Ag2CdSiSe2S2 (C2), N_Se, under the most favorable growth conditions for the defect by r2SCAN with HSE06 band edges (remark: further charges may be stable) → formation energy with Fermi level at valence band top (charge -1) 3.60 eV
2H delafossite CuAlO2, C_O, under the most favorable growth conditions for the defect by r2SCAN with HSE06 band edges → formation energy with Fermi level at valence band top (charge +1) 7.16 eV, formation energy with Fermi level at valence band top (charge 0) 7.11 eV, formation energy with Fermi level at valence band top (charge -1) 8.99 eV, formation energy with Fermi level at valence band top (charge -2) 11.63 eV
CaB2C2 (I4/mcm), B on C's site, in the growth that favours it most by r2SCAN with HSE06 band edges (remark: further charges may be stable) → formation energy with Fermi level at valence band top (charge +3) 2.73 eV, formation energy with Fermi level at valence band top (charge +2) 2.14 eV, formation energy with Fermi level at valence band top (charge +1) 2.22 eV, formation energy with Fermi level at valence band top (charge 0) 2.23 eV, formation energy with Fermi level at valence band top (charge -1) 2.94 eV
KSrF3 (Pmmn), V_Sr, under the most favorable growth conditions for the defect by r2SCAN with HSE06 band edges (remark: By its imaginary polar vibration the perfect crystal would distort at 0 K, and these numbers are for the undistorted form) → formation energy with Fermi level at valence band top (charge 0) 2.85 eV, formation energy with Fermi level at valence band top (charge -1) 4.22 eV, formation energy with Fermi level at valence band top (charge -2) 5.86 eV